First-principles data

At the r²SCAN+rVV10 level, a short-circuited metal-ferroelectric-metal capacitor of P4mm PbTiO3(001) with RuO2-terminated SrRuO3(001) as the metal (17 cation planes thick, ending in PbO, cubic perovskite SrRuO3 strained to fit the film, abrupt single-domain model, with La in place of all the outermost cations at its top interface, polarized away from the top interface, reached by spontaneous reversal from the opposite polarity, at the interface that the polarization points toward) (remark: not checked against measurements; the film reconstructed here) shows a surface density of contacts between the film's Pb and the electrode's Ru of 26.6 per nm², a length of the shortest contact between lead in the film and ruthenium in the electrode of 3.26 Å, an average Pb(film)–Ru(electrode) contact distance of 3.26 Å, a surface density of contacts between the film's Pb and the electrode's Sr of 6.6 per nm², a length of the shortest contact between lead in the film and strontium in the electrode of 3.85 Å and an average Pb(film)–Sr(electrode) contact distance of 3.85 Å.